First-principles data

At the CCSD(T)//ωB97X-D3(BJ) level, vapor-phase Rh(SiH3)(CO)3 splitting into neutral Rh(CO)3 and SiH3 fragments (remark: not checked against measurements) shows a bond strength (BDE, 0 K) of 2.93 eV.
At the PBE0-D3(BJ)//ωB97X-D3(BJ) level, the gas-phase dissociation VH(NHMe)3 → V(NHMe)3 + H (remark: not checked against measurements) shows a bond strength (BDE, 0 K) of 2.32 eV.
At the r²SCAN-D4//ωB97X-D3(BJ) level, the gas-phase dissociation NbCl5(NCMe) → NbCl4(NCMe) + Cl (NCMe: acetonitrile) (remark: not checked against measurements) shows a bond strength (BDE, 0 K) of 3.07 eV.
According to PBE0-D3(BJ)//ωB97X-D3(BJ), the gas-phase fragmentation ZrCl3(hmds) → ZrCl3 + hmds (hmds: bis(trimethylsilyl)amido) (remark: not checked against measurements) has a bond strength (BDE, 0 K) of 4.58 eV.
According to PBE0-D3(BJ)//ωB97X-D3(BJ), the gas-phase dissociation YPhCl2 → YPhCl + Cl (remark: not checked against measurements) has a bond strength (BDE, 0 K) of 5.29 eV.
According to PBE0-D3(BJ)//ωB97X-D3(BJ), the gas-phase dissociation Cu(acac)(PMe3) → Cu(PMe3) + acac (acac: acetylacetonato) (remark: not checked against measurements) has a bond strength (BDE, 0 K) of 4.24 eV.
At the B2GP-PLYP-D3(BJ)//ωB97X-D3(BJ) level, gas-phase decomplexation of tetrahydrofuran from Co(CO)2(NO)(thf) (thf: tetrahydrofuran) (remark: not checked against measurements) shows a bond strength (BDE, 0 K) of 0.83 eV.
According to ωB97M-V//ωB97X-D3(BJ), dissociation of acetylacetonate from Mn(OH)(acac) in the gas phase (acac: acetylacetonato) (remark: not checked against measurements) has a bond strength (BDE, 0 K) of 4.49 eV.